## Zr2BiO2 (space group I4/mmm), (101) surface plane, 3.5 Å thick
PBEsol results
density of electronic states g(E) within roughly 0.2 eV on either side of the Fermi level: 0.375 states/eV per atom

## Hf2TaSi2 (space group P4/mbm), (100) surface plane, 10.2 Å thick
rMS-RPBEl results
density of electronic states g(E) within roughly 0.2 eV on either side of the Fermi level: 0.715 states/eV per atom

## NiPtBi2 (space group P-3m1), (10-10) surface plane, 11.1 Å thick
mBEEF results
density of electronic states g(E) within roughly 0.2 eV on either side of the Fermi level: 0.541 states/eV per atom

## AgZnGa (space group I4mm), (100) surface plane, 12.1 Å thick
PBEsol results
remark: doubtful
density of electronic states g(E) within roughly 0.2 eV on either side of the Fermi level: 0.243 states/eV per atom

## ScW (space group P4/nmm), (100) surface plane, 11.2 Å thick
r2SCAN+SOC results
density of electronic states g(E) within roughly 0.2 eV on either side of the Fermi level: 1.106 states/eV per atom

## Cr4Fe (space group C2/m), (001) surface plane, 9.5 Å thick
PBEsol results
density of electronic states g(E) within roughly 0.2 eV on either side of the Fermi level: 1.069 states/eV per atom
degree of spin polarisation around EF: 9.77 %
maximum local spin moment: 1.667 Bohr magnetons

## YNiIn2 (space group Cmcm), (001) surface plane, 14.5 Å thick
r²SCAN results
density of electronic states g(E) within roughly 0.2 eV on either side of the Fermi level: 0.671 states/eV per atom

## MgZrRuRh (space group F-43m), (110) surface, 6.7 Å film
HSE03 results
density of electronic states g(E) within roughly 0.2 eV on either side of the Fermi level: 0.529 states/eV per atom

## Hf4TaN4 (space group I4/m)
N12 results
density of electronic states g(E) within roughly 0.2 eV on either side of the Fermi level: 0.299 states/eV per atom

## Y6C2NTe3, (010) film, about 11 Å thick ({11-20} on the underlying hexagonal axes)
PBEsol results
density of electronic states g(E) within roughly 0.2 eV on either side of the Fermi level: 0.380 states/eV per atom

## TiPdAu (space group I4mm)
MVS results
density of electronic states g(E) within roughly 0.2 eV on either side of the Fermi level: 0.531 states/eV per atom
⟨vF⟩: 3.500 10⁵ m/s

## Hf2InC (space group R3m), (11-20) surface plane, 9.8 Å thick
HSE06 results
density of electronic states g(E) within roughly 0.2 eV on either side of the Fermi level: 0.536 states/eV per atom

## AgCu3 (space group R-3m), (11-20) surface plane, 4.0 Å thick
BEEF-vdW results
density of electronic states g(E) within roughly 0.2 eV on either side of the Fermi level: 0.333 states/eV per atom

## Sc4RuZnGa2 (space group R-3m)
HSE06 results
density of electronic states g(E) within roughly 0.2 eV on either side of the Fermi level: 0.366 states/eV per atom

## CaMg2Cu4, (100) slab, approximately 8 Å thick, indexed in the ordered unit cell, with Ag on the outermost Cu sites
optB88-vdW results
remark: doubtful
density of electronic states g(E) within roughly 0.2 eV on either side of the Fermi level: 0.274 states/eV per atom

## YMn2PN (space group Cmcm), (100) surface plane, 5.4 Å thick
r²SCAN results
density of electronic states g(E) within roughly 0.2 eV on either side of the Fermi level: 0.515 states/eV per atom
degree of spin polarisation around EF: -0.05 %
maximum local spin moment: 3.130 Bohr magnetons